We ran HSE06 on r2SCAN geometries on an O atom (bonded to 1 In, 1 Ga and 1 Zn; to 1 In, 1 Ga and 2 Zn without the defect; 3.20 Å from the defect) at interstitial H (charge -1; as a hydroxyl; nearest metals Ga at 2.5 Å, Ga at 2.5 Å, Zn at 2.6 Å, Zn at 3.0 Å and In at 3.3 Å) in a-InGaZnO$_{4}$ (remark: such values missed their lab check; a learned potential made the glass; it may ionize in a larger cell; metals trap two of the electrons, and in HSE06 such forms are almost never as stable as charge +1; includes a lasting rearrangement of the glass) and found that its quadrupole coupling C_Q of ¹⁷O is 5.12 MHz.
We ran r2SCAN+rVV10 on an N atom (in C8H19MoN2; bonded to C and Mo; accepting an H bond from O; one of 2 alike) of the adsorbed product of the step O-Mo(NtBu)2(NMe2)* → O-MoH(NtBu)2* + MeN=CH2 (earlier: Mo(NtBu)2(NMe2)2 binds at O-H and loses NMe2 as HNMe2) on α-cristobalite SiO$_{2}$(101) with 4.9 Q³ silanols/nm² (coverage 0.61 × 10¹⁴ cm⁻²) (remark: the product may have lower forms) and found that its bond length N-C is 1.45 Å, its bond length N-Mo is 1.77 Å, its hydrogen-bond length from H to its acceptor (accepted from O) is 1.82 Å and its height above the adsorbate-free surface's top heavy atom is 1.6 Å.